Computed values

Within HISS, BaLaAu4 (100) (I-4m2) (6.3 Å film) is found to have an electron work function of 3.31 eV.
The (110) surface of Mg3Sc4Hf (P4/mmm) (4.5 Å film) was studied in r2SCAN+SOC, where its electron work function equals 3.28 eV.
Within r2SCAN+SOC, Y2Ge3 (001) (Immm) (4.2 Å film) is found to have an electron work function of 2.55 eV.
Sr6Pt2Au (11-20) (P-31m) (3.7 Å film) was studied in PBEsol, where its electron work function equals 2.61 eV.
Within PBEsol, AuCuIn (001) (I4/mmm) (20.4 Å film) is found to have an electron work function of 4.34 eV.
Pt4Ni4Ga (110) (I4/mmm) (11.1 Å film) was studied in LDA (remark: doubtful), where its electron work function equals 5.45 eV.
Zr3RuFe2 (101) (P4/mmm) (6.0 Å film) was studied in HSE06 (remark: doubtful), where its electron work function equals 3.66 eV.
RhCo2 (100) (P4/nmm) (6.5 Å film) was studied in AM05, where its electron work function equals 4.20 eV.
Pd3CuGa2 (110) (P4/mmm) (8.9 Å film) was studied in r2SCAN+SOC, where its electron work function equals 4.80 eV.
The (001) surface of RuGeSi (P4/nmm) (16.1 Å film) was studied in HSE06, where its electron work function equals 4.79 eV.
CeAgSi2 (001) (Cmcm) (4.1 Å film) was studied in HSE06 (remark: doubtful), where its electron work function equals 4.15 eV.
An ultrathin sheet of Ge2Te3 (P-31m) (1 layer) was studied in LDA, where its electron work function equals 5.25 eV.
TiRu5Al4 (110) (P4/mmm) (6.4 Å film) was studied in PBEsol, where its electron work function equals 4.76 eV.
Zr4CoAg (110) (P4/mmm) (4.5 Å film) was studied in HSE06 (remark: doubtful), where its electron work function equals 3.70 eV.
AlB2-type GdB2 (11-20) (8.2 Å film) was studied in PBEsol, where its electron work function equals 2.89 eV.
An ultrathin sheet of WMoS2Te2 (Pm) (2 layers) was studied in r2SCAN+rVV10 (remark: doubtful), where its electron work function equals 5.93 eV.